First-principles data

Formula, Symmetry, Functional, Result
tetragonal barium copper scandium oxide Ba3Cu3Sc4O12, "I4/mcm, #140", r²SCAN+U, bulk modulus 133 GPa
La3Fe2Sb6, P2/c, r2SCAN meta-GGA, calculated band gap 0.00 eV